Ir3La3Zn2 [Cmcm]
functional: r2SCAN meta-GGA
number of electrons in occupied 3d states per Zn atom: 9.9
occupied Zn 3d band center relative to the Fermi level: -7.16 eV

F6Fr3La [C2/m]
functional: r2SCAN meta-GGA
number of electrons in occupied 5d states per La atom: 1.0
occupied La 5d band center relative to the valence band maximum: -1.34 eV
number of electrons in occupied 4f states per La atom: 0.2
occupied La 4f band center relative to the valence band maximum: -0.62 eV
number of electrons in occupied 2p states per F atom: 5.7
occupied F 2p band center relative to the valence band maximum: -0.82 eV

Rb2AgCaI5 [Cmc21]
functional: r2SCAN+rVV10
number of electrons in occupied 4p states per Rb atom: 6.0
occupied Rb 4p band center relative to the valence band maximum: -10.26 eV
number of electrons in occupied 4d states per Ag atom: 9.9
occupied Ag 4d band center relative to the valence band maximum: -2.73 eV
number of electrons in occupied 5p states per I atom: 5.7
occupied I 5p band center relative to the valence band maximum: -1.75 eV

HfMoNiZr [F-43m]
functional: r2SCAN meta-GGA
number of electrons in occupied 5d states per Hf atom: 3.0
occupied Hf 5d band center relative to the Fermi level: -2.07 eV
number of electrons in occupied 4d states per Zr atom: 3.0
occupied Zr 4d band center relative to the Fermi level: -2.12 eV
number of electrons in occupied 4d states per Mo atom: 5.6
occupied Mo 4d band center relative to the Fermi level: -1.53 eV